{"compound": "corundum-type In2O3", "space_group": "R-3c", "system": "(0001) surface, 7.4 Å film", "method": "PBE", "ionization energy [eV]": 6.60, "measured": "In2O3 (Ia-3): ionisation energy = 8.15 eV"}
{"compound": "Al3 Ga1 N3 P1 (11-20)", "space_group": "P3m1", "system": "film thickness 4.9 Å", "method": "PBE", "ionization energy [eV]": 5.11}
{"compound": "Hg1 Se1 Te1 Zn1 (11-20)", "space_group": "R3m", "system": "film thickness 4.4 Å", "method": "PBE", "ionization energy [eV]": 5.48}
{"compound": "In1 N4 Sc1 Y2 (100)", "space_group": "I-4m2", "system": "film thickness 7.2 Å", "method": "LDA", "ionization energy [eV]": 4.04}
{"compound": "cinnabar-type CdTe (10-10)", "system": "film thickness 17.0 Å", "method": "PBEsol", "ionization energy [eV]": 4.84, "measured": "CdTe (F-43m): ionisation energy = 5.78 eV"}
{"compound": "Mo1 Se1 Te1", "space_group": "P-3m1", "system": "isolated sheet, thickness of 2 layers", "method": "rev-vdW-DF2", "ionization energy [eV]": 5.66}
{"compound": "3R-MoSe2", "space_group": "R3m", "system": "sheet, 2 layers", "method": "r2SCAN+rVV10", "remark": "doubtful", "ionization energy [eV]": 5.29}
{"compound": "Hg2 S1 Se1 (11-20)", "space_group": "P3m1", "system": "film thickness 6.4 Å", "method": "PBE+D3", "ionization energy [eV]": 5.66}
{"compound": "S1 Te1 W1", "system": "point defect S(Te)⁰ in a sheet, supercell size: 36 atoms", "method": "vdW-DF-cx", "remark": "doubtful", "ionization energy [eV]": 4.37}
{"compound": "Al3 Ga2 Sb5 (11-20)", "space_group": "Cm", "system": "film thickness 8.7 Å", "method": "HSE06", "ionization energy [eV]": 5.13}
{"compound": "Ge2 Si1 Sn1 (11-20)", "space_group": "R3m", "system": "6.2 Å thick hydrogen-passivated film", "method": "r2SCAN", "ionization energy [eV]": 4.84}
{"compound": "Al1 Ga1 N2", "system": "thin film exposing the (110) face, approximately 8 Å thick, {100} in cubic notation", "method": "WC", "ionization energy [eV]": 4.40}
{"compound": "Ga3 In3 S2 Se1 Te3", "system": "isolated sheet", "method": "PBEsol+D3(BJ)", "remark": "doubtful", "ionization energy [eV]": 4.62}
{"compound": "α-Rh2O3 (0001)", "system": "film thickness 18.7 Å", "method": "PBEsol", "ionization energy [eV]": 5.00}
{"compound": "Al1 Cl3", "system": "isolated sheet, biaxial strain ε∥ = +1%", "method": "PBEsol+D3(BJ)", "ionization energy [eV]": 7.93}
{"compound": "Al1 As1 P1 Tl1 (010)", "space_group": "Pm", "system": "film thickness 10.4 Å", "method": "LDA", "ionization energy [eV]": 5.34}
{"compound": "Ga1 N1", "system": "thin film exposing the (10-10) face, thickness ≈ 8 Å, B substituted for the outermost Ga", "method": "PBE0@PBE", "ionization energy [eV]": 7.14}
{"compound": "N1 Na1 O2 (110)", "space_group": "Imm2", "system": "film thickness 11.9 Å", "method": "PBE", "ionization energy [eV]": 5.61}
{"compound": "B3 AlP (110)", "system": "film thickness 3.9 Å", "method": "PBEsol", "ionization energy [eV]": 6.05}
{"compound": "S4 Sn1 Ti1 (110)", "space_group": "Imma", "system": "film thickness 7.5 Å", "method": "PBE", "ionization energy [eV]": 6.03}
{"compound": "Se6 Sn2 Zr1", "space_group": "C2/m", "system": "isolated sheet, 1 ML", "method": "LDA", "ionization energy [eV]": 5.93}
{"compound": "B1 Ge1 Li1 O4 (100)", "space_group": "I-4", "system": "film thickness 11.4 Å", "method": "HSE06@PBE", "ionization energy [eV]": 8.59}
{"compound": "C3 Ge1 Si4 (010)", "space_group": "Cm", "system": "film thickness 8.1 Å", "method": "PBEsol", "ionization energy [eV]": 4.92}
{"compound": "As5 Ga1 In4 (11-20)", "space_group": "R3m", "system": "film thickness 8.5 Å", "method": "PBE+D4", "ionization energy [eV]": 4.80}